Computed values

r2SCAN run on Mn3CuFe2Ge6 (C2/m) finished: mean Mn–neighbor distance (10 nearest neighbors) = 2.521 Å, mean Cu–neighbor distance (10 nearest neighbors) = 2.539 Å